Calculated properties

## InSbSeTe₂ (space group No. 12)
rVV10 results
ΔEf: -0.25 eV per atom